Calculated properties

With B3LYP-D3(BJ) energies with OrbMol vibrations in transition-state theory, we obtain for SiMe(NMe2)3, 150 °C a log10 of the selectivity ratio in favor of oxide of 12.4.
With B3LYP-D3(BJ) saddle energies with OrbMol vibrations in transition-state theory, we obtain for GeHMe(CF)(OMe), 250 °C a log10 of the selectivity ratio in favor of oxide of 2.61.
With B3LYP-D3(BJ) energies with OrbMol vibrations in transition-state theory, we obtain for B(isopropyl)Cl2 at a process temperature of 100 °C a log10 of the selectivity ratio in favor of oxide of -5.30.
With B3LYP-D3(BJ) saddle energies with OrbMol vibrations in transition-state theory, we obtain for SiF3(NHMe), 230 °C a log10 of the selectivity ratio in favor of oxide of 2.10.
Calculations on GeMe(tBu)(NMe2)2, 120 °C with B3LYP-D3(BJ) energies with OrbMol vibrations in transition-state theory yield a log10 of the selectivity ratio in favor of oxide of 11.8.
Calculations on the boron compound B(C(F)(F)C(F)(F)F)Cl2 at 100°C with B3LYP-D3(BJ) energies with OrbMol vibrations in transition-state theory yield a log10 of the selectivity ratio in favor of oxide of -6.63.
With B3LYP-D3(BJ) saddle energies with OrbMol vibrations in transition-state theory, we obtain for B(OMe)2(N1CC1), 450 °C a log10 of the selectivity ratio in favor of oxide of 2.94.
Calculations on BCl3 at a temperature of 100 °C with B3LYP-D3(BJ) energies with OrbMol vibrations in transition-state theory yield a log10 of the selectivity ratio in favor of oxide of -4.95.
With B3LYP-D3(BJ) saddle energies with OrbMol vibrations in transition-state theory, we obtain for GeH2Cl(NHMe), 250 °C a log10 of the selectivity ratio in favor of oxide of 2.11.
Calculations on BDMAS (bis(dimethylamino)silane) at 100 °C with B3LYP-D3(BJ) saddle energies with OrbMol vibrations in transition-state theory yield a log10 of the selectivity ratio in favor of oxide of 9.38.
Calculations on GeF3(NMe2), 200 °C with B3LYP-D3(BJ) saddle energies with OrbMol vibrations in transition-state theory yield a log10 of the selectivity ratio in favor of oxide of 0.73.
With B3LYP-D3(BJ) energies with OrbMol vibrations in transition-state theory, we obtain for SiH3(NCC(F)(F)F), 200 °C a log10 of the selectivity ratio in favor of oxide of 4.09.
Calculations on methoxytrimethylsilane at 150 °C with B3LYP-D3(BJ) energies with OrbMol vibrations in transition-state theory yield a log10 of the selectivity ratio in favor of oxide of 3.62.
With B3LYP-D3(BJ) saddle energies with OrbMol vibrations in transition-state theory, we obtain for (dimethylamino)triethylstannane at 350 °C a log10 of the selectivity ratio in favor of oxide of 6.78.